Calculated properties

compound  symmetry  system  method  result
Cr₂OsO₆  P4₂/mnm, no. 136  -  r2SCAN meta-GGA  net spin moment 0.00 Bohr magnetons per atom
Mg₂Ti(CN₂)N₂  P6₃/mmc, no. 194  -  r²SCAN+rVV10  net spin moment 0.00 Bohr magnetons per atom
Nb₁₂CrGa₅C₆  Amm2, no. 38  -  r2SCAN meta-GGA  net spin moment 0.00 Bohr magnetons per atom
MnCr₅N₃  Cm, no. 8  no spin  r2SCAN meta-GGA  formation energy per atom -0.20 eV/atom